Within PBEsol, Bi (Fm-3m) (remark: doubtful) is found to have an electronic DOS in a window of about ±0.2 eV centered on the Fermi energy of 0.717 states/eV per atom.